DFT results

At the DFT-r2SCAN level, Ca3Y2ScPt6 (C2, monoclinic) shows a mean distance from Y to its 7 nearest neighbours of 2.983 Å and a mean distance from Sc to its 7 nearest neighbours of 2.907 Å.